Calculated properties

GGA-PBEsol predicts that La3Ru2Zn2P (space group I4/mmm) has a V/N of 21.8 Å3/atom. r²SCAN gives Co3Ni2Pt4 (space group C2/m) a magnetization M of 1.00 μ_B/atom.